DFT results

According to r2SCAN meta-GGA, Fe3Al2Si4 (Cmcm) has a bulk modulus of 191 GPa.
According to r2SCAN+U, Sc7V9O24 (P1) has a bulk modulus of 196 GPa.
According to r2SCAN meta-GGA, LuMn6AlGe5 (P6mm) has a bulk modulus of 130 GPa.
At the r2SCAN+rVV10 level, Rb2Bi2O5 (P4/mmm) shows a bulk modulus of 71 GPa.
According to r2SCAN+U, MnV(P2O7)2 (P1) has a bulk modulus of 59 GPa.
At the r2SCAN meta-GGA level, AgGa5Se8 (P-42m) shows a bulk modulus of 39 GPa.
According to r2SCAN+rVV10, SrGaGe (P6_3/mmc) has a bulk modulus of 53 GPa.
According to DFT (PBEsol), CaSc3AsSe3 (Pm-3m) has a bulk modulus of 81 GPa.
According to r2SCAN meta-GGA, MgFeGaO4 (Imma) has a bulk modulus of 179 GPa.
According to r2SCAN meta-GGA, NbVInC (P6_3mc) has a bulk modulus of 161 GPa.
At the r2SCAN+U level, NiC2O4 (P21/c) shows a bulk modulus of 69 GPa.
At the r2SCAN meta-GGA level, Ca2MgPd2 (Immm) shows a bulk modulus of 59 GPa.
At the r2SCAN meta-GGA level, Tb4C2N (C2/m) shows a bulk modulus of 96 GPa.
At the r2SCAN meta-GGA level, Y4NiMnCr2O12 (P-1) shows a bulk modulus of 202 GPa.
According to r2SCAN meta-GGA, V4Zn5 (I4/mmm) has a bulk modulus of 113 GPa.
According to r2SCAN meta-GGA, W5Si3 (I4/mcm) has a bulk modulus of 288 GPa.